Calculated properties

According to r²SCAN+rVV10, RbTeSe [C2, no. 5] has a 4p-projected electron count per Se site in the occupied bands of 4.8 and a VBM-referenced center of mass of the occupied Se 4p partial DOS of -1.73 eV.